Simulation summary

Crystal & Symmetry & System & Theory & Remark & Result \\
\hline
a-In-Ga-O (cation ratio In:Ga = 2:1) & - & In atom (bonded to 6 O; 3.30 Å from the defect) at an O vacancy (charge +2; the missing O was bonded to 3 Ga; nearest metals Ga at 2.2 Å, Ga at 2.5 Å, Ga at 2.6 Å, Ga at 2.8 Å and Ga at 3.1 Å) & LAK on r2SCAN geometries & such values missed their lab check, which had only other elements; a learned potential made the glass; the structure isn't a minimum in HSE06; the sign means little, as η is near 1 & ¹¹⁵In NMR quadrupolar coupling parameter C_Q 155 MHz \\
H solute at the fcc Ir Σ3 (111)[1-10] STGB (coherent twin) & - & interstitial occupancy, solute areal density of 5.21×10¹⁴ cm⁻² & DFT (r2SCAN) & the solute's site lies off the boundary plane & minimum H–Ir separation 1.97 Å; q$_{Bader}$(H solute) -0.04 e; extra boundary-normal displacement of the grains compared with the clean boundary (positive = expansion) 0.09 Å \\
hydroxylated α-Al2O3(0001), with 15.3 bridging OH per nm² & - & surface O atom (bonded to 2 Al, and to Hf of the adsorbate; accepting an H bond from O; level with the adsorbate-free surface's top heavy atom) beside the adsorbed product of the step O-H* + HfI4 → O-HfI3* + HI, coverage 0.73 per nm² & PBEsol ΔSCF on r2SCAN+rVV10 geometries & its lab check passed, but had no case like this; the product may have lower forms & XPS chemical shift of O 1s from the substrate component -0.07 eV \\
p(2×2) asymmetric-dimer model of clean Si(100) & - & one impact of a neutral 25 eV Br atom, normal incidence, aimed 0.1 Å from the topmost Si atom, impact parameters 0.10 Å to top-layer Si and 1.82 Å to Si lying 1.4 Å below the top, slab temperature 0 K, at maximum force on the projectile & HSE06 on r2SCAN geometries & not checked against measurements; one trajectory, not a mean & potential energy with respect to the substrate at rest and the projectile at infinite separation 4.46 eV \\
InF3(01-12) & - & ligand transfer F* + SiHCl(CH3)2 → H* + SiFCl(CH3)2, which hands H to a top In atom (originally bonded to 6 F), 1.17 nm² cell & rev-vdW-DF2//r2SCAN+rVV10 & not checked against measurements; other bonds change too & ΔE (separated reactants → separated products) -0.32 eV; reaction energy to the adsorbed products, referenced to the separated reactants, excluding desorption -1.06 eV; product desorption energy 0.74 eV \\
a single S adatom on W(110) & - & - & r2SCAN+rVV10 & - & nearest-neighbour distance to W at the saddle point for the most facile hop 2.34 Å; vertical distance above the clean surface's outermost atom at the saddle of the minimum-barrier hop 1.90 Å; Bader charge at the saddle point for the most favorable hop -0.82 e; absolute Hirshfeld spin moment of the adatom at the saddle point of the easiest hop 0.00 Bohr magnetons \\
β-Ga2O3 (C2/m) with P on 1.67% of the Ga sites (6.3×10²⁰ cm⁻³) & - & periodic array of neutral dopants, site beside 4 O, at the undoped r2SCAN lattice, site symmetry m, no spin-orbit coupling & LAK on r2SCAN geometries & not checked against measurements & energy shift of the top of the valence band on doping, with the cores of the host atoms lined up -0.022 eV; fraction of spectral weight preserved at the valence band edge 94 %; P-projected weight of the valence-band edge 0.0 %; doping-induced conduction band edge shift (aligned at the host cores) -0.070 eV; unfolded spectral weight of the conduction band minimum 99 %; P character of the CBM 0.5 % \\
AlH(EtCp) adsorbed on Al-terminated Ni2Al3(10-11) & - & - & r2SCAN+rVV10//rev-vdW-DF2 & the same calculation in rev-vdW-DF2 missed its lab check & E$_{form}$ (ref. Al(s), CH$_4$(g), H$_2$(g)) 6.66 eV \\
the gas-phase ligand exchange ReCl5 + BH3 → ReHCl4 + BH2Cl & - & - & r2SCAN-D4//ωB97X-D3(BJ) (ωB97X-V for some structures) & not checked against measurements; strong spin-orbit coupling is left out & enthalpy change from the isolated reactants to the transition state of step 2 of 2 on the S = 1 surface at 298 K -36.4 kJ/mol \\
complex between the products Pt(CH$_3$CH$_2$O)F$_5$ and HF of the gas-phase PtF$_6$ + CH$_3$CH$_2$OH protolysis & - & S = 1 & PW6B95-D3(BJ)//ωB97X-D3(BJ) & not checked against measurements; strong spin-orbit coupling is left out & enthalpy change from the free reactants at 298 K -188.5 kJ/mol \\
adsorbed CO$_2$ on a bare monoclinic HfO$_2$ (001) surface & - & non-dissociative adsorption, θ = 0.95 nm⁻² & HSE06-D3//r2SCAN+rVV10 & the surface is metastable, as it has a lower form & adsorption energy (negative if bound) -2.27 eV \\
CdSe & P63mc & Hg on Cd's site at the I2 stacking fault on (0001), charge 0, relative to its site in the bulk & PBEsol on rescaled r2SCAN geometries (VASP) & not checked against measurements & E$_{site}$ at d = 0.4 Å from the fault center (cation-face side, cubic layer) -0.009 eV; site energy at 3.1 Å from the fault center toward the anion face (cubic stacking) -0.003 eV \\
low-cristobalite SiO$_2$(101) (single-silanol coverage: 4.9 nm⁻²) & - & band of the Si-O stretch of OH bonded to Hf and Si (one mode per cell) at the reacting site after the step Hf-O-H* + SiH(NMe2)3 → Hf-O-SiH(NMe2)2* + HNMe2 (earlier: HfCl4 binds at O-H and loses Cl as HCl, then H2O replaces the grafted group's Cl with OH, releasing HCl (three times)), cell area 1.6 nm² & r2SCAN+rVV10 & such values missed their lab check in r2SCAN+rVV10; the product may have lower forms & vibrational frequency in the harmonic approximation 849 cm^-1; harmonic wavenumber after deuteration (H → D) 862 cm^-1 \\
amorphous InGaZnO_x (In/Ga/Zn molar ratio 3/2/1) & - & O atom (neighbours Ga at 1.88 Å (which has 4 O), Ga at 1.90 Å (5 O), In at 2.41 Å (6 O), In at 2.43 Å (5 O); 2.47 Å from the defect) at interstitial H (charge -1; as H on metal; nearest metals In at 1.8 Å, Ga at 1.9 Å, Ga at 2.3 Å, In at 2.6 Å and Ga at 3.7 Å) & DFT (r2SCAN) & such values missed their lab check; a learned potential made the glass; usually not the lowest form at this charge; includes a lasting rearrangement of the glass & ¹⁷O quadrupolar coupling constant C_Q 3.56 MHz; electric field gradient asymmetry parameter 0.25 \\
RhCl(PF3)2* → Rh(PF3)2* + Cl* on Rh(111) precovered with 5.1 O/nm² & - & 1.57 nm² cell & harmonic transition-state theory on optB88-vdW//rev-vdW-DF2 & the same calculation in rev-vdW-DF2 missed its lab check on clean surfaces' barriers; the barrier may be too high, as the path starts above the reactants' lowest state; may be too fast, as any rise to the separated fragments isn't counted & log10 k$_f$(200 °C) in s⁻¹ 8.2; log10 k$_f$(300 °C) in s⁻¹ 9.0; log10 k$_f$(400 °C) in s⁻¹ 9.6; log10 of the reactive sticking probability at 300 °C, assuming no blocking by the layer 0.0 \\
B3-type Al$_{0.75}$Sc$_{0.25}$N with cation-site occupancies of 8.33% Zn and 8.33% Ti & - & 0 GPa, Al$_{28}$Sc$_{12}$Ti$_4$Zn$_4$N$_{48}$ quasirandom supercell, single configuration & r2SCAN+rVV10 & not checked against measurements & cell length a 4.525 Å \\